DFT results

We ran PBEsol on HSE06 geometries on a Cl–Ti defect pair (Cl_C–Ti_Si) in 4H-carborundum (4H polytype, charge +2, spin 1/2, on the quasi-cubic site of C and the quasi-cubic site of Si, about Cs symmetry, nucleus: Si with 4 C at 1.85 to 1.94 Å, 2.67 Å from the atom with the most spin, mean of 2 alike) (remark: the isotropic part lacks core polarization) and found that its isotropic ²⁹Si hyperfine parameter A_iso is -25.9 MHz and its axial spin-dipolar term b of the ²⁹Si A-tensor (A∥ = a_iso + 2b) is -0.66 MHz.